Computed values

Q: What does r²SCAN+rVV10 give for MoCl5 adsorbed on Si₀.₅Ge₀.₅(100)-(2×1) with the dangling bond of each dimer atom saturated by one H (1.22 nm² cell) (remark: one random arrangement of the alloy)?
A: The minimum Mo(molecule)–H(surface) distance is 1.93 Å and the maximum relative elongation of the molecule's Mo–Cl bonds on adsorption is 5 %.

Q: What does r²SCAN+rVV10 give for bis(ethylbenzene)molybdenum adsorbed on (101) surface of α-cristobalite SiO₂ with 4.9 single Si-OH groups per nm² (1.63 nm² cell)?
A: The minimum Mo(molecule)–H(surface) distance is 2.80 Å and the net charge of the adsorbed molecule by Bader charge analysis is 0.08 e.

Task: estimate the r²SCAN+rVV10 result for bis(ethylbenzene)molybdenum adsorbed on amorphous InGaZnO₄ with 6.9 OH/nm² (1.16 nm² cell) (remark: an electron probably moves on adsorption; one patch of a glass that a learned potential made; the slab has a lower form).
Answer: minimum Mo(molecule)–H(surface) distance 2.84 Å and net charge of the adsorbed molecule by Bader charge analysis 0.22 e